Calculated properties

[EAM (force field)] ZrTi4Co (space group P4/mmm, #123) (remark: doubtful: it relaxed to a cell whose proportions differ from the given one's by over 8%; without LO-TO splitting): highest zone-center phonon = 271 cm-1
[HISS] ScIn3GaN5 (space group Imm2), (100) surface, 6.9 Å film (remark: doubtful: the cells may differ in a second way, such as a distortion that only some of them made, so their differences needn't come from the stated change): ionization potential = 5.80 eV
[HSE06] Ga4BAs4Sb (space group R3m, #160), (11-20) surface plane, 5.9 Å film: calculated smallest direct gap = 0.773 eV
[PBEsol] Ti4Ga5Sn (space group P4/m), (110) surface, 13.4 Å film: surface energy = 2.06 J/m2
[r2SCAN] AgCuHgGeTe4 (space group I-4, #82), gallium atom occupying a mercury lattice site, 1 in 5 (remark: doubtful): substitution energy = -0.18 eV
[HSE06] Sc4PtNi3 (space group R-3m, #166): density of states within about 0.2 eV of the Fermi level = 0.526 states/eV per atom
[PBEsol] Au2CuIn (space group I4/mmm, #139), (100) surface plane, 8.3 Å film (remark: doubtful): work function = 4.49 eV
[LDA] Lu2S2Te (space group Immm, #71): hole mass (harmonic mean over directions) = 0.299 m_e
[SCAN] Na3InCl6 (space group R3, #146), magnesium atom occupying a sodium lattice site (site 3 of 3), 1 in 9 (remark: doubtful: it includes the strain energy of another functional's geometry): substitution energy = 0.55 eV
[r2SCAN] ScAuAl (space group P-62c), neutral Al vacancy, 36-atom cell: density of states within about 0.4 eV of the Fermi level = 0.438 states/eV per atom
[PBEsol] Sr2TaNbO6 (space group P4/mmm, #123), neutral niobium-on-tantalum antisite defect, 40-atom cell: density of states within about 0.4 eV of the Fermi level = 0.248 states/eV per atom
[PBEsol] Sc3Zn2Ga (space group P-3m1, #164): elastic constant C33 = 189.6 GPa, elastic constant C44 = 41.50 GPa, Poisson's ratio (Hill average) = 0.262, longitudinal speed of sound in a polycrystal = 5.391 km/s, transverse speed of sound in a polycrystal = 3.060 km/s, elastic Debye temperature = 386.4 K
[HSE12] Ni4CuAl5 (space group P4/mmm, #123): density of states within about 0.2 eV of the Fermi level = 0.249 states/eV per atom
[r2SCAN] In6P2AsSb3 (space group Pm, #6), neutral antimony vacancy defect (site 3 of 3), 24-atom cell, from the pure elements: formation energy = 2.18 eV
[HSE06] Lu2SbPO8 (space group P-42m, #111): calculated band gap = 4.71 eV
[MACE-MPA-0 (machine-learned potential)] Zr2Ir6B (space group Fm-3m, #225), (111) surface plane, 4.6 Å film: surface energy = 2.21 J/m2